We ran r2SCAN on Cr2Ir3B4 in Cmmm and found that its crystal density is 12.97 g/cm^3, its energy above the convex hull of competing phases is 46 meV per atom, its crystal binding energy relative to isolated atoms is 6.18 eV per atom and its N(EF) is 0.39 per eV per atom. We ran r2SCAN+rVV10 on ZnIn2At4 in P21 and found that its crystal density is 6.69 g/cm^3 and its energy above the convex hull of competing phases is 19 meV per atom.